Al2 Ba3 Ge1 Si1, (100) surface slab, thickness ≈ 11 Å, indices referred to the ordered cell, Zn substituted for the outermost Al | HSE06 | electronic density of states near the Fermi level (within about 0.2 eV) 0.547 states/eV per atom
Au2 Pd1 Zn6 (C2/m) | BLYP | electronic density of states near the Fermi level (within about 0.2 eV) 0.208 states/eV per atom
Hf4ZrC5 (I4/m), (110) surface, 20.7 Å film | r2SCAN | electronic density of states near the Fermi level (within about 0.2 eV) 0.111 states/eV per atom
IrRh2In4, (10-11) film, about 8 Å thick (on the ordered crystal's own axes), with Pb for the outermost In | PBEsol | electronic density of states near the Fermi level (within about 0.2 eV) 0.613 states/eV per atom
Sc2RuSn (P4/mmm), (110) surface, 4.5 Å film | r2SCAN+SOC | electronic density of states near the Fermi level (within about 0.2 eV) 0.693 states/eV per atom
V5Cr (P63/mmc), (10-10) surface, 8.5 Å film | LDA | electronic density of states near the Fermi level (within about 0.2 eV) 1.174 states/eV per atom
N1 V2 Zn1 (R-3m) | SG4 | electronic density of states near the Fermi level (within about 0.2 eV) 0.617 states/eV per atom | mean magnitude of the group velocity on the Fermi surface 3.081 10⁵ m/s
Co1 Fe1 Ga1 Rh1 (F-43m), (110) surface, 8.2 Å slab | PBEsol | electronic density of states near the Fermi level (within about 0.2 eV) 0.597 states/eV per atom | spin polarization ratio near the Fermi energy -24.01 % | maximum site-projected spin moment 3.018 Bohr magnetons
Ge2 Hf2 Ni1 (C2/m), (010) surface, 5.9 Å slab | PBEsol | electronic density of states near the Fermi level (within about 0.2 eV) 0.851 states/eV per atom
Al4 Ni3 Rh1 (P4/mmm), (110) surface, 10.2 Å slab | r2SCAN+rVV10 | electronic density of states near the Fermi level (within about 0.2 eV) 0.489 states/eV per atom
Au1 Ga1 Zr1, (11-20) surface slab, t ≈ 9 Å, outermost Au atoms replaced with Zn | SOGGA | electronic density of states near the Fermi level (within about 0.2 eV) 0.802 states/eV per atom
cubic TiAl3 | LDA | electronic density of states near the Fermi level (within about 0.2 eV) 0.592 states/eV per atom | mean magnitude of the group velocity on the Fermi surface 5.202 10⁵ m/s
Ru1 Zn3 (I4/mmm) | r2SCAN | electronic density of states near the Fermi level (within about 0.2 eV) 0.438 states/eV per atom
Ga2 In3 Te5 (I4/mmm), (110) surface, 9.1 Å slab | r2SCAN (remark: doubtful) | electronic density of states near the Fermi level (within about 0.2 eV) 0.400 states/eV per atom
Ga1 Y1 Zr2 (Cmcm), (110) surface, 4.2 Å slab | HSE06 (remark: doubtful) | electronic density of states near the Fermi level (within about 0.2 eV) 0.977 states/eV per atom
Al12 Re1 (Im-3), (001) surface, 3.7 Å slab | HSE06 | electronic density of states near the Fermi level (within about 0.2 eV) 0.419 states/eV per atom